Simulation summary

compound & space group & method & K$_0$ [GPa] & lab value \\
\hline
hafnium nickel phosphide Hf$_4$NiP & I422, tetragonal & r²SCAN & 148 & - \\
wurtzite-derived orthorhombic ZnSnN$_2$ & Pna2$_1$, orthorhombic & r²SCAN+rVV10 & 155 & - \\
hafnium niobium carbide Hf$_4$NbC$_4$ & I4/m, tetragonal & r²SCAN & 213 & - \\
Sc2InN & P63/mmc & r²SCAN & 108 & - \\
lanthanum cobalt nitride LaCoN$_3$ & P2$_1$/c, monoclinic & r²SCAN & 129 & - \\
hafnium titanium nitride Hf$_2$TiN$_3$ & I4/mmm, tetragonal & r²SCAN & 276 & - \\
hafnium tantalum boride HfTaB$_2$ & Amm2, orthorhombic & r²SCAN & 245 & - \\
lanthanum cadmium germanide La$_2$CdGe$_3$ & Pnma, orthorhombic & r²SCAN & 68 & - \\
potassium iridium oxide K$_4$IrO$_4$ & C2/m, monoclinic & r²SCAN & 34 & - \\
zinc aluminum oxide ZnAl$_{10}$O$_{16}$ & R3m, rhombohedral & r²SCAN & 212 & - \\
tantalum aluminum boride Ta$_3$AlB$_8$ & P6/mmm, hexagonal & r²SCAN & 265 & - \\
strontium yttrium scandium telluride SrYScTe$_4$ & Pnma, orthorhombic & r²SCAN & 45 & - \\
BaPdSn3 & I4mm & r²SCAN & 61 & - \\
calcium gallium oxide CaGa$_2$O$_4$ & P2$_1$, monoclinic & r²SCAN+rVV10 & 65 & - \\
scandium thallium boride Sc$_3$TlB & Pm$\bar{3}$m, cubic & r²SCAN & 82 & - \\
α-B$_2$O$_3$ & P3$_1$21, trigonal & r²SCAN+U & 51 & B2O3 (amorphous): bulk modulus = 12.1 GPa (293 K) \\
Sc$_2$Mo intermetallic & P4/nmm, tetragonal & r²SCAN & 81 & - \\
copper tin arsenide CuSn$_2$As$_3$ & Cc, monoclinic & r²SCAN+rVV10 & 66 & - \\
barium nickel germanide BaNiGe & Pnma, orthorhombic & r²SCAN+rVV10 & 49 & - \\
C15 HfW$_2$ & - & r²SCAN & 231 & - \\
V4BeC2 & Cmcm & r²SCAN & 226 & - \\
SiPN$_3$ & P2$_1$, monoclinic & r²SCAN & 148 & - \\
barium cobalt germanide BaCo$_2$Ge$_2$ & I4/mmm, tetragonal & r²SCAN & 58 & - \\
potassium tantalum selenide KTa$_2$Se$_4$ & Pm, monoclinic & GGA-PBEsol & 38 & - \\